DFT results

formula & case & functional & remark & result \\
\hline
low-density a-InGaZnO$_4$ model with ρ = 4.75 g·cm⁻³ & O atom (bonded to 1 Ga and 2 Zn; 3.26 Å from the defect) at an O vacancy (charge 0; the missing O was bonded to 1 Ga and 2 Zn; nearest metals Ga at 1.5 Å, Zn at 1.7 Å, Zn at 2.8 Å, In at 3.1 Å and Ga at 3.6 Å) & DFT (r2SCAN) & not checked against measurements; a learned potential made the glass; with the core hole its sign may differ & initial-state O 1s binding-energy shift (relative to its element's mean in the defect-free film) -0.43 eV; initial-state O 1s binding-energy shift (relative to the same atom without the defect) -0.03 eV \\
H-transfer step from adsorbed CH$_2$ to the Mo(110) surface, CH$_2$* → CH* + H* & - & harmonic transition-state theory on RPBE//rev-vdW-DF2 & - & log10 of the forward rate constant in s⁻¹ (200 °C) 11.2; log10 of the forward rate constant in s⁻¹ (300 °C) 11.4; log10 of the forward rate constant in s⁻¹ (400 °C) 11.5; log10 of the backward rate constant in s⁻¹ (300 °C, per site at unit coverages) 4.9 \\
Co(CO)$_3$(NO)(ads) on CoSi$_2$(111) with Si termination & - & rev-vdW-DF2 & - & zero-point energy change on adsorption 0.02 eV; net Bader charge on the adsorbate -0.05 e; work function change on adsorption (one adsorbate per 1.12 nm²) -0.11 eV; highest harmonic wavenumber of the adsorbate 2069 cm-1 \\
dissociation of adsorbed cyclo[C(C(C)(CH$_2$))CHCHCCHCH] into cyclo[C(C(C)(CH))CHCHCCHCH]* and H* on Ru(10$\bar{1}$1) & - & rev-vdW-DF2 & this method missed its lab check & activation barrier from the adsorbed reactant 0.79 eV \\
Si(111), with one H on each top Si atom & etch step (*Si)GeH2F + HF(g) → *SiH + GeH2F2(g) (HF breaking the last Ge-Si back bond), 1.15 nm² cell & transition-state theory on rev-vdW-DF2//r2SCAN+rVV10 & r2SCAN+rVV10 missed its lab check on barriers & log10 of the rate of crossing the barrier in s⁻¹ (from the gas at 1 Torr, per free site, 25 °C) -18.7; log10 of the rate of crossing the barrier in s⁻¹ (from the gas at 1 Torr, per free site, 250 °C) -9.6; log10 of the rate of crossing the barrier in s⁻¹ (from the gas at 1 Torr, per free site, 600 °C) -4.6; log10 of the rate constant of crossing the barrier in s⁻¹ (from the adsorbed state, 25 °C) -14.8; log10 of the rate constant of crossing the barrier in s⁻¹ (from the adsorbed state, 250 °C) -3.3; log10 of the rate constant of crossing the barrier in s⁻¹ (from the adsorbed state, 600 °C) 2.8 \\
W adatom on freestanding 1T-PtSe$_2$ (monolayer) with an isolated Pt vacancy & - & r2SCAN+rVV10 & not checked against measurements; the atom pulls one of the sheet's from its place; the atom falls into the opening, which then holds it; a hop in from further out wasn't calculated & barrier to pass through the sheet from where it lands (from above) 0.00 eV \\
decomposition of adsorbed CH$_2$C(CH)O to adsorbed CHCO and adsorbed CH$_2$ on the Cu(111) surface & - & rev-vdW-DF2 & not checked against measurements & reaction energy (each species adsorbed separately) 0.52 eV \\
gallium nitride & P–F defect pair (P$_\text{N}$–F$_\text{i}$), most stable geometry for each charge state & DD-r2SCAN & not checked against measurements & lowest principal value of the elastic dipole (positive if it expands the crystal) (charge +1, Fermi level at the valence band top) 22.7 eV; middle principal value of the elastic dipole (positive if it expands the crystal) (charge +1, Fermi level at the valence band top) 29.6 eV; highest principal value of the elastic dipole (positive if it expands the crystal) (charge +1, Fermi level at the valence band top) 31.6 eV \\
amorphous oxide of In and Ga in the atomic ratio 1:5 & O atom (bonded to 1 In and 2 Ga; 3.92 Å from the defect) at an O vacancy holding one H (charge +1; as H on metal; the missing O was bonded to 1 In and 3 Ga; nearest metals Ga at 2.0 Å, In at 2.3 Å, Ga at 2.4 Å, Ga at 2.9 Å and In at 3.6 Å) & DFT (r2SCAN) & such values missed their lab check; a learned potential made the glass & quadrupole coupling C_Q of ¹⁷O 6.47 MHz; field-gradient asymmetry η 0.63 \\
amorphous HfO2 with 6.7 OH per nm² & Cl atom (bonded to Ti, and to Hf of the surface) of intact adsorbed TiCl4, coverage 0.84 per nm² & r2SCAN ΔSCF on r2SCAN+rVV10 geometries & not checked against measurements; one small patch, and a learned potential made the glass; a bond of the surface opens & core-level Cl 2p3/2 binding-energy shift (relative to Cl bonded to Ti in gaseous TiCl4) -2.85 eV; initial-state part of the Cl 2p3/2 shift (relative to Cl bonded to Ti in gaseous TiCl4) -1.80 eV; final-state (screening) part of the Cl 2p3/2 shift (relative to Cl bonded to Ti in gaseous TiCl4) -1.05 eV \\
a free-standing (110) film of 6 cation layers cut from tetragonal (P42/nmc) ZrO2 & indexed on a 3.6 × 3.6 × 5.2 Å cell, 2×1 cell, bare, held to its symmetry & HSE06 on r2SCAN+rVV10 geometries & not checked against measurements; keeps its phase only while its symmetry is held; the k-mesh can miss a band edge & electron affinity (from the bulk band edge, mean of both faces) 3.55 eV \\
gas-phase reaction Si(CH3)3(NHSi(CH3)3) + Si(OH)3(Si(OH)3) → Si(CH3)3(Si(OH)3) + Si(CH3)3(NHSi(OH)3) & second reactant: a molecular model of an oxygen vacancy, which is an Si-Si bond; surface modeled: silica & transition-state theory with Eckart tunneling on r2SCAN-D4//ωB97X-D3(BJ) & not checked against measurements & log10 of the rate constant in cm³ molecule⁻¹ s⁻¹ (100 °C, high-pressure limit) -35.8; log10 of the rate constant in cm³ molecule⁻¹ s⁻¹ (200 °C, high-pressure limit) -32.2; log10 of the rate constant in cm³ molecule⁻¹ s⁻¹ (300 °C, high-pressure limit) -29.9; log10 of the rate constant in cm³ molecule⁻¹ s⁻¹ (400 °C, high-pressure limit) -28.2 \\
amorphous SiO$_2$ surface with an OH density of 4.1 nm⁻² & reaction OH* + MeSO3H → O3SMe* + H2O (surface group's replacement), 1.45 nm² slab cell & transition-state theory on r2SCAN+rVV10 & not checked against measurements; one patch of a glass that a learned potential made & log10 of the rate of crossing the barrier in s⁻¹ (from the gas at 1 Torr, per free site, 200 °C) 1.5; log10 of the rate of crossing the barrier in s⁻¹ (from the gas at 1 Torr, per free site, 300 °C) 1.0; log10 of the rate of crossing the barrier in s⁻¹ (from the gas at 1 Torr, per free site, 400 °C) 0.7; log10 of the rate constant of crossing the barrier in s⁻¹ (from the adsorbed state, 100 °C) 0.1; log10 of the rate constant of crossing the barrier in s⁻¹ (from the adsorbed state, 200 °C) 2.4; log10 of the rate constant of crossing the barrier in s⁻¹ (from the adsorbed state, 300 °C) 3.9 \\
dissociation of adsorbed SiF$_2$I into SiFI* and F* on Si-terminated C54 TiSi$_2$(111) & - & optB88-vdW//rev-vdW-DF2 & not checked against measurements & reaction energy (each species adsorbed separately) 0.40 eV \\
gas-phase dissociative ionization e⁻ + SiH3(hmds) → SiH2(hmds) + H⁺ + 2 e⁻ & hmds: bis(trimethylsilyl)amido & PBE0-D3(BJ)//ωB97X-D3(BJ) & not checked against measurements & thermochemical threshold energy at 0 K 17.29 eV \\
substitutional Sn at a site 1.8 Å below the Rh(100) surface & - & rev-vdW-DF2 & - & height of Sn above the clean surface's top atoms -1.78 Å; displacement of Sn from the lattice site 0.05 Å; distance from Sn to the nearest Rh 2.69 Å; Bader charge of Sn 0.91 e; largest displacement of a host atom 0.09 Å \\
V_O + N near the interface of a-Al$_2$O$_3$ on a-InGaZnO$_4$ & in the amorphous InGaZnO$_4$, 1.5 Å away from interface 1 & DFT (r2SCAN) & one site in one model; the glass itself may hold the carrier; the same calculation in HSE06 missed its lab check & transition level above valence band of amorphous InGaZnO4 (+2/+1) 0.95 eV \\
first intermediate in the aqueous cleavage of the Si-Ge bond of SiH2(GeH3)-GeH3 (a cluster model of SiGe) by F⁻ & 3 further explicit waters, etchant at 1 mol/L, associative path; at this point: adduct & ωB97M-V/SMD//B3LYP-D4 & - & Si-Ge Wiberg bond order (bond to the leaving group) 0.81; intrinsic atomic orbital charge on the central Si 0.55 e; intrinsic atomic orbital charge on the leaving Ge 0.04 e; Si-F Wiberg bond order (new bond) 0.26 \\
gaseous WHCl & name: chlorohydridotungsten & CCSD(T)//ωB97X-D3(BJ) & not checked against measurements & vertical ionization energy 8.34 eV; adiabatic ionization energy 8.18 eV; vertical electron affinity 1.02 eV; adiabatic electron affinity 1.46 eV; anion vertical detachment energy 1.99 eV \\
an isolated pair of neutral Sr and Pt atoms & lowest electronic state found, spin-unrestricted & scalar-relativistic r2SCAN & - & expectation value of S² (0.35 Å apart) 6.02; expectation value of S² (0.4 Å apart) 6.01; expectation value of S² (0.45 Å apart) 1.01; expectation value of S² (0.5 Å apart) 2.01; expectation value of S² (0.6 Å apart) 2.01; expectation value of S² (0.7 Å apart) 2.00 \\
germanium & Bi–vacancy pair (E center) (Bi$_\text{Ge}$–V$_\text{Ge}$), N↑ − N↓ equivalent to 1 μB at q = -2 and 0 μB at q = -3 & DD-r2SCAN & depends on the cell's size & mass-weighted displacement ΔQ between the charge states (-2/-3) 1.49 amu^½ Å; largest displacement of an atom between the charge states (-2/-3) 0.06 Å \\
Si dangling bond back-bonded to two Si and one O near the SiO$_2$/Si(001) interface & 1.2 Å into the Si from interface 1, total charge 0, reaction: Si• + HF → Si-F + H & RPBE & one path at one site in one model; the released atom ends up bonded, not free; not checked against measurements & energy of the initial state relative to the neutral dangling bond alone and HF in the gas 0.13 eV; energy of the final state relative to the neutral dangling bond alone and HF in the gas -0.88 eV; reaction energy from separated reactants to separated products 0.00 eV \\
clean β-Ga$_2$O$_3$(010) surface & surface Ga atom (bonded to 3 O, and to O of the adsorbate; 0.1 Å below the adsorbate-free surface's top heavy atom) beside the adsorbed product of the step MoO2Cl2 → MoO2Cl* + Cl*, 0.73 nm⁻² coverage & PBEsol ΔSCF on r2SCAN+rVV10 geometries & its lab check passed, but had no case like this; the surface is metastable, as it has a lower form; its calibration, in a metal, may not carry over; the product may have lower forms & core-level Ga 2p3/2 binding energy (from the vacuum level of the adsorbate-free surface, calibrated to one measured line) 1122.79 eV \\
a free-standing (010) film of 4 cation layers cut from antipolar orthorhombic (Pbca) Hf0.5Zr0.5O2 & indexed on a 10.0 × 5.2 × 5.1 Å cell, Hf and Zr in alternate planes, bare & r2SCAN+rVV10 & not checked against measurements & mean bond length of O bound to 2 cations (at the surface) 1.96 Å; mean Bader charge of O bound to 2 cations (at the surface) -1.21 e; mean bond length of O bound to 3 cations (at the surface) 2.09 Å; mean Bader charge of O bound to 3 cations (at the surface) -1.33 e; mean bond length of O bound to 4 cations (at the surface) 2.25 Å; mean Bader charge of O bound to 4 cations (at the surface) -1.38 e \\